Compound & Space group & Case & Functional & Result \\
\hline
Zr$_5$Ru & Cmmm & - & PET-OMat-S (machine-learned potential) & heat of formation -0.19 eV/atom \\
Bi2Te3-type indium sesquitelluride & - & uniaxial ε_[0001] = +2.4%, ε$_⊥$ = 0 & rVV10 & density of states N(E) averaged over approximately E$_F$ ± 0.2 eV 0.342 states/eV per atom; strain energy E$_s$ 2.544 meV per atom; σ$_{uniaxial}$ (tensile > 0) 1.000 GPa \\
TaRh$_2$ & P2$_1$/m & - & HSE06 & calculated VBM–CBM gap 0.00 eV \\
Sn$_2$PbSi & C2/m & - & PBEsol & density of states N(E) averaged over approximately E$_F$ ± 0.4 eV 0.231 states/eV per atom; maximum phonon frequency at Γ (simulation cell) 323.4 cm^-1 \\
LaYInCd & F-43m & - & r2SCAN & density of states N(E) averaged over approximately E$_F$ ± 0.2 eV 0.797 states/eV per atom; mean carrier speed at the Fermi energy 3.147 10⁵ m/s \\
Al$_3$P$_2$As & I$\bar{4}$m2 & (001) in-plane biaxial strain of +3% & DD-RSH-CAM & calculated VBM–CBM gap 1.97 eV \\
NaMg$_2$AlS$_4$ & I$\bar{4}$2m & - & rSCAN & mean atomic volume 22.6 Å3/atom \\
Zn$_2$HfO$_4$ & C2/m & - & DD-RSH-CAM & calculated VBM–CBM gap 6.18 eV \\